| Compound | System | Method | Remark | Nuclear quadrupole coupling constant C_Q of ¹⁷O [MHz] | Quadrupole asymmetry parameter η |
|---|---|---|---|---|---|
| amorphous In-Ga-Zn oxide (In:Ga:Zn = 4:1:1) | O atom (bonded to 2 In and 1 Ga; 2.85 Å from the defect) at an O vacancy holding one H (charge +1; as H on metal; the missing O was bonded to 4 In; nearest metals In at 2.0 Å, In at 2.1 Å, In at 2.2 Å, In at 2.8 Å and In at 3.7 Å) | r2SCAN | such values missed their lab check; a learned potential made the glass | 2.61 | 0.41 |